Calculated properties

- m-hafnium oxide, missing Hf atom (v(Hf)), spin magnetic moments of 1 and 0 μB in charge states -3 and -4, respectively: r²SCAN (remark: one charge is never the lowest (negative U); such barriers missed their lab check, and real ones can be far lower) classical barrier for electron capture at charge state -3 (configuration-coordinate diagram) 0.59 eV